Simulation summary

compound; space group; case; functional; remark; result
gas-phase dissociative ionization e⁻ + GaMe2(OSiH3) → GaMe2 + SiH3O⁺ (rearranged) + 2 e⁻; -; -; ωB97M-V//ωB97X-D3(BJ); not checked against measurements; thermochemical threshold at 0 K 11.01 eV
Si–N bond cleavage in Si(NH2)2(OH)-NHSiH3 (silicon nitride cluster model) via acid hydrolysis with aqueous H3O⁺; -; associative pathway, 3 additional explicit waters, etchant concentration 1 mol/L; PBE0-D3(BJ)/SMD//B3LYP-D4; "this method missed its lab check; probably overstates the barrier, as another protonated group would leave first; ωB97M-V's Si-N barriers are far below those from measured etch rates"; "activation free energy at 25 °C (largest rise from the reactants or any earlier minimum) 53.0 kJ mol⁻¹; log10 of the per-bond transition state theory rate in s⁻¹ at 25 °C in 1 M etchant 3.5"
C; Fd-3m; vanadium (V, which isn't a vacancy) on C's site, in its lowest form at each charge; DD-r2SCAN; -; "relaxation volume in charge state -1 with the Fermi level at the valence band maximum 11.4 Å^3; relaxation volume ΔV_rel of the -1 charge state, Fermi energy at the conduction band edge 10.5 Å^3; biaxial strain coefficient of the formation energy ((001) plane, tensile strain positive) in charge state -1, Fermi energy at the valence-band maximum -594 meV/%; dE^f/dε under [110] uniaxial tension, charge state -1, EF = EV -294 meV/%"
gas-phase reaction InH2(CF3) → InH + CHF3; -; -; ωB97M-V//PBE0-D3(BJ); not checked against measurements; "one-step enthalpic barrier at 298 K 233.1 kJ mol⁻¹; ΔG^‡ for one step at 298 K, 1 bar 232 kJ mol⁻¹; ΔG^‡ for one step at 500 K, 1 bar 231 kJ mol⁻¹; ΔG^‡ for one step at 700 K, 1 bar 231 kJ mol⁻¹"
the gas-phase oxidative addition RhCp(CO) + H2O → RhHCp(OH)(CO); -; -; transition-state theory with Eckart tunneling on PBE0-D3(BJ)//ωB97X-D3(BJ); "the same calculation in ωB97M-V missed its lab check on rates; may be far slower at low pressure"; "decadic logarithm of the reaction rate constant in cm³ per molecule per second at 100 °C in the high-pressure limit -15.8; decadic logarithm of the reaction rate constant in cm³ per molecule per second at 200 °C in the high-pressure limit -15.4; decadic logarithm of the reaction rate constant in cm³ per molecule per second at 300 °C in the high-pressure limit -15.1; decadic logarithm of the reaction rate constant in cm³ per molecule per second at 400 °C in the high-pressure limit -14.9"
reaction [Al(HSO4)(H2O)5]²⁺ ⇌ [Al(SO4)(H2O)5]⁺ + H⁺ in aqueous solution; -; ligand, in any protonation state: sulfate; r2SCAN-D4/SMD//B3LYP-D4 with 12 explicit outer waters; "the same calculation in ωB97M-V/SMD missed its lab check; the method's mean absolute error on like measurements is 2.6 log units; a species often fell apart among outer waters"; −log Ka at 25 °C -4.8
free-standing ZrO2 slab (parent phase: polar orthorhombic Pca21, orientation: (011), cation layers: 8); -; polar c axis, 38 Å² surface cell with 1 H2O adsorbed per face and 1 H⁺ moved from the P+ face to the P− face; r2SCAN+rVV10; "not checked against measurements; rough, as the bare film leaves this phase"; H2O adsorption energy per cell relative to the bare film (negative = favorable) -2.735 eV
antipolar orthorhombic (Pbca) ZrO2 with Sc on 3.12% of the cation sites and F on 1.56% of the anion sites; -; stress-free, one quasi-random Zr31ScO63F cell; r2SCAN+rVV10; not checked against measurements; "pseudocubic short-axis length 5.031 Å; second-longest pseudocubic lattice parameter 5.086 Å; largest of the three pseudocubic cell lengths 5.258 Å"